Computed values

Task: estimate the HSE06 (partly with r2SCAN force constants) + T-matrix and Boltzmann transport result for Si-site Ba in 3C-SiC (charge +2, 4 unpaired electrons, no free-carrier scattering, 1e20 defects/cm³) (remark: the same calculation in r2SCAN missed its lab check on dopants that give free carriers; the defect's scattering is probably a little low; leaves out scattering by the defect's spin or reorientation; may not be converged in the phonon mesh).
Answer: lattice thermal conductivity reduction at 300 K 68 % and extra thermal resistivity at T = 300 K 3.9 m K/kW